GGA-PBEsol predicts that InGaSb₂N₄ (P3m1) (same cell size and shape as InGaAl₂N₄) has a calculated band gap Eg of 0.00 eV.